Relaxed structures from a DFT study of SiH4 adsorbed on Co/Si-terminated CoSi(100) precovered with 1.3 iPr-amd per nm²

They can include metastable forms and reference structures, such as a clean host or a free molecule. Learned potentials proposed many of the starting structures, and made any amorphous part.

A slab (C16Co64H38N4Si65), relaxed in rev-vdW-DF2 with the first 64 atoms held:
187
Lattice="12.4992 0 0 0 12.4992 0 0 0 30" pbc="T T F"
Co 0 2.219 6
Co 6.25 2.219 6
Co 3.125 5.344 6
Co 9.374 5.344 6
Co 0 8.469 6
Co 6.25 8.469 6
Co 3.125 11.594 6
Co 9.374 11.594 6
Si 0.983 0 6.055
Si 7.232 0 6.055
Si 4.107 3.125 6.055
Si 10.357 3.125 6.055
Si 0.983 6.25 6.055
Si 7.232 6.25 6.055
Si 4.107 9.374 6.055
Si 10.357 9.374 6.055
Si 4.687 0.58 6.874
Si 10.937 0.58 6.874
Co 2.468 1.562 6.929
Co 8.718 1.562 6.929
Si 1.562 3.704 6.874
Si 7.812 3.704 6.874
Co 5.593 4.687 6.929
Co 11.842 4.687 6.929
Si 4.687 6.829 6.874
Si 10.937 6.829 6.874
Co 2.468 7.812 6.929
Co 8.718 7.812 6.929
Si 1.562 9.954 6.874
Si 7.812 9.954 6.874
Co 5.593 10.937 6.929
Co 11.842 10.937 6.929
Co 4.687 2.468 8.21
Co 10.937 2.468 8.21
Co 1.562 5.593 8.21
Co 7.812 5.593 8.21
Co 4.687 8.718 8.21
Co 10.937 8.718 8.21
Co 1.562 11.842 8.21
Co 7.812 11.842 8.21
Si 0.58 1.562 8.264
Si 6.829 1.562 8.264
Si 3.704 4.687 8.264
Si 9.954 4.687 8.264
Si 0.58 7.812 8.264
Si 6.829 7.812 8.264
Si 3.704 10.937 8.264
Si 9.954 10.937 8.264
Co 5.344 0 9.139
Co 11.594 0 9.139
Si 3.125 0.983 9.084
Si 9.374 0.983 9.084
Co 2.219 3.125 9.139
Co 8.469 3.125 9.139
Si 0 4.107 9.084
Si 6.25 4.107 9.084
Co 5.344 6.25 9.139
Co 11.594 6.25 9.139
Si 3.125 7.232 9.084
Si 9.374 7.232 9.084
Co 2.219 9.374 9.139
Co 8.469 9.374 9.139
Si 0 10.357 9.084
Si 6.25 10.357 9.084
Co 0.013 2.222 10.424
Co 6.261 2.215 10.427
Co 3.137 5.338 10.42
Co 9.389 5.348 10.43
Co 0.013 8.471 10.424
Co 6.261 8.464 10.427
Co 3.137 11.588 10.42
Co 9.389 11.598 10.43
Si 7.242 -0.001 10.5
Si 4.109 3.124 10.491
Si 10.356 3.122 10.491
Si 0.981 6.245 10.483
Si 7.242 6.249 10.501
Si 4.108 9.373 10.491
Si 10.356 9.371 10.491
Si 0.981 12.494 10.483
Si 4.687 0.572 11.301
Si 10.959 0.56 11.332
Co 2.483 1.522 11.302
Co 8.744 1.526 11.343
Si 1.577 3.683 11.294
Si 7.819 3.715 11.291
Co 5.609 4.673 11.3
Co 11.842 4.686 11.338
Si 4.687 6.822 11.301
Si 10.959 6.81 11.332
Co 2.483 7.771 11.303
Co 8.744 7.776 11.344
Si 1.577 9.932 11.294
Si 7.819 9.964 11.291
Co 5.609 10.922 11.3
Co 11.843 10.935 11.338
Co 4.723 2.498 12.612
Co 10.956 2.465 12.595
Co 1.608 5.587 12.59
Co 7.883 5.645 12.641
Co 4.723 8.748 12.612
Co 10.956 8.714 12.596
Co 1.608 11.837 12.59
Co 7.883 11.894 12.64
Si 0.589 1.503 12.822
Si 6.838 1.546 12.779
Si 0.589 7.753 12.823
Si 6.838 7.796 12.78
Si 3.728 4.666 12.854
Si 9.985 4.677 12.863
Si 3.728 10.916 12.854
Si 9.984 10.926 12.861
Co 2.205 3.046 13.397
Co 8.439 3.092 13.356
Si 0.087 3.988 13.433
Si 6.334 4.097 13.439
Co 5.33 6.21 13.415
Co 2.205 9.295 13.397
Co 8.439 9.341 13.357
Si 0.087 10.238 13.433
Si 6.334 10.346 13.439
Co 5.33 12.46 13.414
Si 3.216 0.933 13.466
Si 3.216 7.183 13.467
Si 9.546 0.936 13.623
Co 11.636 6.115 13.565
Si 9.546 7.187 13.625
Co 11.636 12.364 13.563
H 7.919 2.276 15.108
H 7.923 8.536 15.109
H 1.06 5.758 15.344
H 1.06 12.009 15.341
N 11.613 0.098 15.491
N 9.49 1.015 15.454
N 11.614 6.351 15.494
N 9.493 7.273 15.458
H 6.949 0.231 15.98
C 8.398 1.841 16.029
H 6.948 6.501 15.995
C 8.405 8.105 16.031
C 10.579 0.594 16.153
H 12.28 3.844 16.233
C 0.372 5.934 16.183
C 10.583 6.853 16.156
H 12.285 10.092 16.232
C 0.372 12.184 16.181
H 1.069 1.722 16.439
H 9.71 3.547 16.375
H 9.721 9.811 16.363
H 1.063 7.974 16.452
C 7.283 1.02 16.673
C 7.288 7.291 16.683
C 8.828 3.073 16.836
H 8.008 3.807 16.81
C 8.841 9.34 16.83
H 8.021 10.075 16.805
H 6.422 1.67 16.893
C 0.253 4.585 16.899
H 6.431 7.945 16.906
C 0.259 10.835 16.896
C 1.059 0.779 17.005
C 1.06 7.026 17.01
H 1.261 4.215 17.146
H 1.268 10.467 17.14
H 2.108 0.482 17.168
H 2.109 6.732 17.169
H 7.594 0.542 17.615
H 7.603 6.815 17.625
C 10.562 0.72 17.657
C 10.571 6.987 17.66
H 12.171 4.622 17.832
H 12.18 10.869 17.831
H 9.044 2.854 17.89
H 9.062 9.125 17.884
H 9.542 0.637 18.041
H 0.61 0.961 17.991
H 10.968 1.692 17.974
H 9.55 6.914 18.046
H 0.61 7.197 17.997
H 10.984 7.957 17.971
H 11.166 6.202 18.13
H 11.163 12.437 18.124
H 2.2 9.206 19.775
H 12.276 9.189 19.989
Si 1.062 8.892 20.682
H 1.099 7.45 21.05
H 1.155 9.723 21.915

A slab (C16Co64H38N4Si65), relaxed in rev-vdW-DF2 with the first 64 atoms held:
187
Lattice="12.4992 0 0 0 12.4992 0 0 0 30" pbc="T T F"
Co 0 2.219 6
Co 6.25 2.219 6
Co 3.125 5.344 6
Co 9.374 5.344 6
Co 0 8.469 6
Co 6.25 8.469 6
Co 3.125 11.594 6
Co 9.374 11.594 6
Si 0.983 0 6.055
Si 7.232 0 6.055
Si 4.107 3.125 6.055
Si 10.357 3.125 6.055
Si 0.983 6.25 6.055
Si 7.232 6.25 6.055
Si 4.107 9.374 6.055
Si 10.357 9.374 6.055
Si 4.687 0.58 6.874
Si 10.937 0.58 6.874
Co 2.468 1.562 6.929
Co 8.718 1.562 6.929
Si 1.562 3.704 6.874
Si 7.812 3.704 6.874
Co 5.593 4.687 6.929
Co 11.842 4.687 6.929
Si 4.687 6.829 6.874
Si 10.937 6.829 6.874
Co 2.468 7.812 6.929
Co 8.718 7.812 6.929
Si 1.562 9.954 6.874
Si 7.812 9.954 6.874
Co 5.593 10.937 6.929
Co 11.842 10.937 6.929
Co 4.687 2.468 8.21
Co 10.937 2.468 8.21
Co 1.562 5.593 8.21
Co 7.812 5.593 8.21
Co 4.687 8.718 8.21
Co 10.937 8.718 8.21
Co 1.562 11.842 8.21
Co 7.812 11.842 8.21
Si 0.58 1.562 8.264
Si 6.829 1.562 8.264
Si 3.704 4.687 8.264
Si 9.954 4.687 8.264
Si 0.58 7.812 8.264
Si 6.829 7.812 8.264
Si 3.704 10.937 8.264
Si 9.954 10.937 8.264
Co 5.344 0 9.139
Co 11.594 0 9.139
Si 3.125 0.983 9.084
Si 9.374 0.983 9.084
Co 2.219 3.125 9.139
Co 8.469 3.125 9.139
Si 0 4.107 9.084
Si 6.25 4.107 9.084
Co 5.344 6.25 9.139
Co 11.594 6.25 9.139
Si 3.125 7.232 9.084
Si 9.374 7.232 9.084
Co 2.219 9.374 9.139
Co 8.469 9.374 9.139
Si 0 10.357 9.084
Si 6.25 10.357 9.084
Co 0.012 2.215 10.427
Co 6.261 2.224 10.425
Co 3.14 5.349 10.425
Co 9.387 5.338 10.421
Co 0.012 8.465 10.427
Co 6.26 8.473 10.426
Co 3.14 11.598 10.424
Co 9.387 11.587 10.421
Si 0.989 0 10.496
Si 4.106 3.124 10.495
Si 10.358 3.123 10.492
Si 7.23 6.245 10.484
Si 0.99 6.25 10.497
Si 4.106 9.372 10.496
Si 10.358 9.372 10.492
Si 7.23 12.495 10.483
Si 4.702 0.564 11.331
Si 10.94 0.57 11.299
Co 2.491 1.525 11.334
Co 8.733 1.523 11.302
Si 1.572 3.71 11.286
Si 7.824 3.686 11.297
Co 5.593 4.69 11.343
Co 11.861 4.667 11.304
Si 4.703 6.814 11.333
Si 10.94 6.819 11.3
Co 2.493 7.775 11.336
Co 8.734 7.772 11.302
Si 7.824 9.936 11.297
Si 1.572 9.958 11.286
Co 5.593 10.939 11.343
Co 11.86 10.916 11.304
Co 4.701 2.465 12.599
Co 10.977 2.493 12.611
Co 1.629 5.637 12.624
Co 7.857 5.591 12.593
Co 4.702 8.715 12.605
Co 10.977 8.742 12.611
Co 7.856 11.842 12.593
Co 1.627 11.886 12.622
Si 6.833 1.516 12.801
Si 0.602 1.555 12.798
Si 0.603 7.804 12.8
Si 6.834 7.764 12.802
Si 3.741 4.69 12.862
Si 9.979 4.662 12.854
Si 3.739 10.94 12.86
Si 9.978 10.912 12.854
Co 8.453 3.048 13.399
Co 2.213 3.104 13.35
Si 0.102 4.082 13.444
Co 11.587 6.201 13.405
Co 8.453 9.297 13.399
Co 2.212 9.354 13.352
Si 0.101 10.331 13.444
Co 11.586 12.451 13.404
Si 9.471 0.931 13.46
Si 6.332 4.007 13.451
Si 9.472 7.179 13.46
Si 6.331 10.256 13.45
Si 3.247 0.933 13.622
Co 5.376 6.141 13.567
Si 3.25 7.181 13.629
Co 5.373 12.392 13.56
H 1.14 1.241 15.232
H 1.146 7.484 15.247
H 7.323 5.951 15.301
H 7.323 12.234 15.288
N 5.348 0.214 15.467
N 3.123 0.85 15.452
N 5.357 6.463 15.476
N 3.133 7.103 15.46
H 7.283 8.312 15.994
C 4.285 0.64 16.133
C 1.821 1.153 16.097
H 7.271 2.06 16.078
C 6.675 6.238 16.142
C 4.298 6.902 16.139
C 1.831 7.401 16.109
C 6.663 12.479 16.133
H 2.275 3.274 16.181
H 2.269 9.525 16.196
H 1.227 5.337 16.283
H 1.209 11.59 16.273
H 6.177 10.394 16.463
H 6.151 4.181 16.589
C 7.339 7.489 16.724
C 7.313 1.208 16.775
C 1.75 2.518 16.789
C 1.751 8.764 16.804
H 0.696 2.829 16.867
C 1.274 6.23 16.921
H 8.407 7.274 16.891
H 0.695 9.065 16.884
C 1.246 12.488 16.905
H 8.377 0.987 16.954
C 6.659 11.221 17.007
C 6.675 5.02 17.073
H 0.215 0.235 17.202
H 0.247 6.47 17.242
H 7.698 10.924 17.217
H 7.714 4.704 17.259
C 4.338 0.992 17.599
C 4.361 7.281 17.598
H 6.871 1.515 17.732
H 4.539 2.071 17.703
H 6.916 7.835 17.677
H 4.534 8.367 17.679
H 2.177 2.53 17.802
H 1.857 5.983 17.82
H 2.181 8.777 17.815
H 1.808 12.247 17.819
H 6.202 5.2 18.049
H 6.141 11.342 17.969
H 5.125 0.45 18.122
H 3.391 0.783 18.099
H 5.168 6.771 18.121
H 3.426 7.056 18.116
H 9.509 4.867 19.421
H 8.166 6.821 19.957
Si 9.031 5.749 20.523
H 10.202 6.36 21.21
H 8.243 4.95 21.502
